Simulation summary

- BaCaNiF<sub>6</sub> (P-31c): r2SCAN+U conduction-band effective mass 33.00 mₑ
- La2NiSn3 (Pmm2): DFT-r2SCAN ε<sub>2</sub>^inter(0.5 eV) 37, ε<sub>2</sub>^inter(0.75 eV) 38, ε<sub>2</sub>^inter(1 eV) 32, ε<sub>2</sub>^inter(1.25 eV) 35, ε<sub>2</sub>^inter(1.5 eV) 24, ε<sub>2</sub>^inter(2 eV) 16
- BaCoSbO<sub>5</sub> (C2/c): r2SCAN+U m<sub>e</sub>* (DOS) 7.2 mₑ, effective density of states for electrons at T = 300 K 4.9e+20 cm⁻³, separation between the lowest conduction band and the next one of the same spin 0.00 eV, effective mass of holes 3.3 mₑ, effective hole mass for density of states calculations 4.4 mₑ, hole effective density of states (Nv) at 300 K 2.3e+20 cm⁻³
- Zr2Fe3Co (R-3m): DFT-r2SCAN bulk elastic modulus 140 GPa
- Sr<sub>2</sub>Ir<sub>3</sub> (Cmce): DFT-r2SCAN ε<sub>2</sub>^inter(3 eV) 13, ε<sub>2</sub>^inter(5 eV) 6.0
- CrRh2Zn (P4/mmm): DFT-r2SCAN bulk elastic modulus 200 GPa
- ScRhZn (Cmcm): DFT-r2SCAN nearest-neighbour bond length d(Rh–Zn) 2.59 angstrom, nearest-neighbour bond length d(Sc–Rh) 2.74 angstrom
- Pd<sub>6</sub>TeSe (Amm2): DFT-r2SCAN ε<sub>2</sub>^inter(0.5 eV) 82, ε<sub>2</sub>^inter(0.75 eV) 46, ε<sub>2</sub>^inter(1 eV) 34, ε<sub>2</sub>^inter(1.25 eV) 25, ε<sub>2</sub>^inter(1.5 eV) 22, ε<sub>2</sub>^inter(2 eV) 16
- MoN2 (P63/mmc): r2SCAN shifted to the HSE06 gap calculated absorption onset energy minus bandgap 0.00 eV, absorption threshold for vertical transitions at α = 10 μm⁻¹ 1.86 eV, direct absorption coefficient at 589 nm 18 per μm, limiting efficiency of a 0.5-micrometre-thick solar cell based on the direct absorption spectrum 30.6 %
- Nb4FeGa (P4/mcc): DFT-r2SCAN principal EFG component V<sub>zz</sub> at the Ga site 5.11 ×10²¹ V/m², quadrupole asymmetry parameter for gallium 0.00, Ga quadrupolar coupling magnitude 21.1 MHz, highest Ga NQR frequency 10.6 MHz
- Ru2MoGa (P4/mmm): DFT-r2SCAN bulk resistivity times mean free path along the axis where the product is largest 47.6 ×10⁻¹⁶ Ω m²
- Sr<sub>3</sub>Pd<sub>4</sub>In<sub>7</sub> (C2/m): DFT-r2SCAN per-atom electron population of the occupied Pd(4d) states 9.4, centroid of the occupied Pd 4d PDOS (E<sub>F</sub> = 0) -2.97 eV, per-atom electron population of the occupied In(5s) states 1.2, centroid of the occupied In 5s PDOS (E<sub>F</sub> = 0) -5.49 eV, per-atom electron population of the occupied In(5p) states 2.2, centroid of the occupied In 5p PDOS (E<sub>F</sub> = 0) -2.59 eV
- ZnGeAsP (Cc): GW (G0W0@r2SCAN) calculated energy gap 1.67 eV
- C<sub>13</sub>H<sub>15</sub>FN<sub>2</sub>O<sub>3</sub> (P-1): r2SCAN + SOC valence-band spin splitting 0.00 meV, k-linear spin-splitting coefficient of the valence band 0.00 eV Å, conduction-band spin splitting Δ<sub>c</sub> 0.00 meV, conduction-band spin-splitting coefficient α 0.00 eV Å
- Y<sub>6</sub>AlS<sub>5</sub> (C2/m): DFT-r2SCAN unscreened free-electron (Drude) plasma energy 4.18 eV, minimum unscreened ħω_p over polarizations 4.03 eV, first (lowest) plasmon energy 15.11 eV, LSPR quality factor −ε′/ε″ (λ = 633 nm) 0.10, solar absorptance α<sub>s</sub> (opaque) 50 %, visible transmittance T<sub>vis</sub> at a film thickness of 10 nm 48 %
- Y2Si (C2/m): DFT-r2SCAN magnetic moment per atom 0.00 Bohr magnetons per atom
- Na<sub>3</sub>POS<sub>3</sub> (Cmc2<sub>1</sub>): r2SCAN + SOC valence-band spin splitting 0.00 meV, conduction-band spin splitting Δ<sub>c</sub> 0.00 meV
- Zr2IrGa2 (P4/mnc): DFT-r2SCAN bulk resistivity times mean free path along the axis where the product is largest 86.4 ×10⁻¹⁶ Ω m²
- Na<sub>3</sub>Cr<sub>3</sub>TiS<sub>8</sub> (R-3m): DFT-r2SCAN conduction-band effective mass 1.60 mₑ
- Tl6OSe2 (C2/m): r2SCAN+rVV10 energy above the hull (EAH) 38 meV per atom, E<sub>coh</sub> 2.96 eV atom⁻¹, crystallographic density D<sub>x</sub> 9.28 g/cm³, energy of formation including the spin-orbit interaction -0.402 eV atom⁻¹
- CsKCd2P2 (P-3m1): DFT-HSE06 calculated minimum direct band gap 1.09 eV, calculated band gap including spin-orbit coupling 1.07 eV
- K<sub>2</sub>LiMn(CO<sub>3</sub>)(PO<sub>4</sub>) (P2<sub>1</sub>/m): r2SCAN+U nearest-neighbour bond length d(C–O) 1.28 angstrom, nearest-neighbour bond length d(P–O) 1.54 angstrom, nearest-neighbour bond length d(Li–O) 1.89 angstrom, nearest-neighbour bond length d(Mn–O) 2.03 angstrom, nearest-neighbour bond length d(K–O) 2.64 angstrom
- Sc2Zn3In (Fmmm): DFT-r2SCAN bulk elastic modulus 82 GPa
- Rb<sub>2</sub>Co<sub>2</sub>O<sub>3</sub> (Pnma): DFT-HSE06 largest sphere-integrated Co moment magnitude 2.39 μB
- LaPdBi2 (P4/nmm): r2SCAN+rVV10 ε<sub>2</sub>^inter(3 eV) 11, ε<sub>2</sub>^inter(5 eV) 7.6
- Au<sub>4</sub>In<sub>2</sub>Sn (R-3m): DFT-r2SCAN ε<sub>1</sub> at 633 nm -30, ε<sub>2</sub> at 633 nm 16
- orthorhombic perovskite SrHfO<sub>3</sub> (Pnma): r2SCAN shifted to the HSE06 gap absorption threshold for vertical transitions at α = 1 μm⁻¹ 5.95 eV, calculated absorption onset energy minus bandgap 0.10 eV, absorption threshold for vertical transitions at α = 10 μm⁻¹ 6.31 eV, direct absorption coefficient at 589 nm 0.00 per μm, limiting efficiency of a 0.5-micrometre-thick solar cell based on the direct absorption spectrum 0.0 %
- AuVTe<sub>4</sub> (P2/m): r2SCAN+rVV10 unscreened plasma frequency 1.16 eV, v<sub>F</sub>,rms 2.67 ×10⁵ m/s, ρλ 118 ×10⁻¹⁶ Ω m², ω<sub>p</sub>,min 0.53 eV, largest principal value of ω<sub>p</sub> 1.46 eV, product of resistivity and electron mean free path along the most favourable axis 74.7 ×10⁻¹⁶ Ω m²
- BaSrBiSbO<sub>6</sub> (P-1), 121Sb Mössbauer effect: DFT-r2SCAN average Mössbauer isomer shift (IS) referenced to InSb 7.51 mm/s
- Zr<sub>3</sub>SiO (Cmcm): DFT-r2SCAN ε<sub>2</sub>^inter(3 eV) 13, ε<sub>2</sub>^inter(5 eV) 8.1
- SrLa2Mn3O9 (P-3c1): DFT-HSE06 calculated bandgap E<sub>g</sub> for a single spin orientation 4.64 eV
- Ta<sub>3</sub>Al<sub>2</sub>N (P4<sub>1</sub>32): DFT-r2SCAN bulk elastic modulus 227 GPa